Simulation summary

Formula  Case  Method  Remark  Result
the reaction C2H6* → C2H5* + H* on Ir(100)  -  harmonic transition-state theory on r²SCAN+rVV10//rev-vdW-DF2  the same calculation in rev-vdW-DF2 missed its lab check on barriers  decadic logarithm of the forward rate coefficient in s⁻¹ at 200 °C 10.3; decadic logarithm of the forward rate coefficient in s⁻¹ at 300 °C 10.5; decadic logarithm of the forward rate coefficient in s⁻¹ at 400 °C 10.7; log10 of the backward rate constant in site⁻¹ s⁻¹ at 300 °C and unit coverages 5.8; log10 of the reactive sticking probability at 300 °C -0.4
dissociation of adsorbed Rh(hfac)(CO)₂ into adsorbed Rh(CF₃C(O)CC(CF₃)O)(CO)₂ and adsorbed H on Rh(111) carrying 7.6 preadsorbed O atoms per nm²  1.57 nm² cell, hfac: hexafluoroacetylacetonate  harmonic transition-state theory on r²SCAN+rVV10//rev-vdW-DF2  the same calculation in rev-vdW-DF2 missed its lab check on clean surfaces' barriers; the layer rearranges into a higher form than its reference, and a lower one may exist; the layer has a lower arrangement that the search missed; the barrier may be too high, as the path starts above the reactants' lowest state; the surface itself rearranges; the search may have missed a lower arrangement of the layer; the slab's lower magnetic state isn't used; may be too fast, as any rise to the separated fragments isn't counted  decadic logarithm of the forward rate coefficient in s⁻¹ at 200 °C -11.1; decadic logarithm of the forward rate coefficient in s⁻¹ at 300 °C -7.0; decadic logarithm of the forward rate coefficient in s⁻¹ at 400 °C -4.1
reaction Mo((CH3)3CN)2(N(CH3)2)2* → Mo((CH3)3CN)2(N(CH3)2)* + N(CH3)2* on Mo(321) precovered with 3.0 N(CH3)2 per nm²  A = 1.67 nm²  harmonic transition-state theory on r²SCAN+rVV10//rev-vdW-DF2  the same calculation in rev-vdW-DF2 missed its lab check on clean surfaces' barriers; the program warned about an electronic state; an adsorbed state may be short-lived; may be too fast, as any rise to the separated fragments isn't counted  decadic logarithm of the forward rate coefficient in s⁻¹ at 200 °C 0.7; decadic logarithm of the forward rate coefficient in s⁻¹ at 300 °C 1.6; decadic logarithm of the forward rate coefficient in s⁻¹ at 400 °C 2.2
reaction Al(acac)I* → AlI* + acac* on Al-terminated Ni2Al3(10-11)  acac: acetylacetonate  harmonic transition-state theory on RPBE//rev-vdW-DF2  -  decadic logarithm of the forward rate coefficient in s⁻¹ at 200 °C 4.5; decadic logarithm of the forward rate coefficient in s⁻¹ at 300 °C 6.1; decadic logarithm of the forward rate coefficient in s⁻¹ at 400 °C 7.3; log10 of the backward rate constant in site⁻¹ s⁻¹ at 300 °C and unit coverages 3.2
the reaction Si3H8* → SiH3SiH2* + SiH3* on Si-terminated CoSi2(111) precovered with 1.8 PF3 per nm²  1.12 nm² cell  harmonic transition-state theory on r²SCAN+rVV10//rev-vdW-DF2  the same calculation in rev-vdW-DF2 missed its lab check on clean surfaces' barriers  decadic logarithm of the forward rate coefficient in s⁻¹ at 200 °C 2.8; decadic logarithm of the forward rate coefficient in s⁻¹ at 300 °C 4.3; decadic logarithm of the forward rate coefficient in s⁻¹ at 400 °C 5.3; log10 γ (reaction probability per gas-phase collision with the surface, no blocking by the layer, 300 °C) -7.5
surface step CH₃OH* → CH₃* + OH* on Ru (0001) precovered by 1.3 (Cp) per nm²  A = 1.59 nm²  harmonic transition-state theory on rev-vdW-DF2  this method missed its lab check on clean surfaces' barriers; a structure isn't fully relaxed; a lower path, on which other bonds change too, may exist  decadic logarithm of the forward rate coefficient in s⁻¹ at 200 °C -0.8; decadic logarithm of the forward rate coefficient in s⁻¹ at 300 °C 1.8; decadic logarithm of the forward rate coefficient in s⁻¹ at 400 °C 3.7; log10 of the backward rate constant in site⁻¹ s⁻¹ at 300 °C and unit coverages -7.1; log10 γ (reaction probability per gas-phase collision with the surface, no blocking by the layer, 300 °C) -8.8
reaction AlH₃* + NiCl₂* → AlH₃Cl* + NiCl* on the Al-terminated NiAl(100) surface  -  harmonic transition-state theory on RPBE//rev-vdW-DF2  -  log10 of the forward rate constant in site⁻¹ s⁻¹ at 200 °C and unit coverages 8.3; log10 of the forward rate constant in site⁻¹ s⁻¹ at 300 °C and unit coverages 9.2; log10 of the forward rate constant in site⁻¹ s⁻¹ at 400 °C and unit coverages 9.8; log10 of the backward rate constant in site⁻¹ s⁻¹ at 300 °C and unit coverages 6.6
the reaction SiBr3Cl* → SiBr2Cl* + Br* on Mo/Si-terminated tetragonal MoSi2(110)  -  harmonic transition-state theory on rev-vdW-DF2  this method missed its lab check on barriers; the barrier may be too low, as DFT didn't follow the whole path  decadic logarithm of the forward rate coefficient in s⁻¹ at 200 °C 9.9; decadic logarithm of the forward rate coefficient in s⁻¹ at 300 °C 10.4; decadic logarithm of the forward rate coefficient in s⁻¹ at 400 °C 10.7; log10 of the backward rate constant in site⁻¹ s⁻¹ at 300 °C and unit coverages 4.9; log10 of the reactive sticking probability at 300 °C 0.0
elementary step cyclo[C(CC)CCHCHCH]_ads → CCHCHCHCCC_ads at the Al/Ru-terminated RuAl(110) surface  -  harmonic transition-state theory on r²SCAN+rVV10//rev-vdW-DF2  the same calculation in rev-vdW-DF2 missed its lab check on barriers; the slab's lower magnetic state isn't used  decadic logarithm of the forward rate coefficient in s⁻¹ at 200 °C 2.7; decadic logarithm of the forward rate coefficient in s⁻¹ at 300 °C 4.7; decadic logarithm of the forward rate coefficient in s⁻¹ at 400 °C 6.2; log10 of the reverse rate constant in s⁻¹ at 300 °C 5.5
Ta(NH₂)I₅* decomposition to TaI₅* and NH₂* over the N-terminated (101̄1) facet of epsilon-TaN  -  harmonic transition-state theory on RPBE//rev-vdW-DF2  the path may rise further; only an estimate, as no saddle converged; a reactant or product has no intact minimum  decadic logarithm of the forward rate coefficient in s⁻¹ at 200 °C 10.2; decadic logarithm of the forward rate coefficient in s⁻¹ at 300 °C 10.6; decadic logarithm of the forward rate coefficient in s⁻¹ at 400 °C 10.8
the reaction Al(CH3CH(CH2)CH3)(acac)* → Al(acac)* + CH3CH(CH2)CH3* on Al/Cu-terminated θ-CuAl2(101)  acac: acetylacetonate  harmonic transition-state theory on r²SCAN+rVV10//rev-vdW-DF2  the same calculation in rev-vdW-DF2 missed its lab check on barriers  decadic logarithm of the forward rate coefficient in s⁻¹ at 200 °C 3.2; decadic logarithm of the forward rate coefficient in s⁻¹ at 300 °C 4.9; decadic logarithm of the forward rate coefficient in s⁻¹ at 400 °C 6.1; log10 of the backward rate constant in site⁻¹ s⁻¹ at 300 °C and unit coverages 8.6
the reaction Al(CH3O)I* → Al(CH3O)* + I* on Al-terminated D023-ZrAl3(110)  -  harmonic transition-state theory on RPBE//rev-vdW-DF2  -  decadic logarithm of the forward rate coefficient in s⁻¹ at 200 °C 7.1; decadic logarithm of the forward rate coefficient in s⁻¹ at 300 °C 8.0; decadic logarithm of the forward rate coefficient in s⁻¹ at 400 °C 8.7; log10 of the backward rate constant in site⁻¹ s⁻¹ at 300 °C and unit coverages 11.3